Simulation summary

| Compound | Space group | Theory | Result |
|---|---|---|---|
| CaMgSi₂O₆ diopside | - | BLYP | C33 249 GPa; C44 71.4 GPa; C66 55.9 GPa |
| orthorhombic Cl4 Cs2 Cu1 | Pnma | DFT-LDA | formation energy -1.56 eV/atom |